1. an O vacancy near the interface of SiO2 on 4H-SiC(1-100), 4.4 Å into the amorphous SiO2 from interface 1, at a site bonded to 2 Si: HISS (remark: one site in one model; the same calculation in HSE06 missed its lab check) trap energy ET − EV for the +2/0 transition, with EV of 4H-SiC 0.97 eV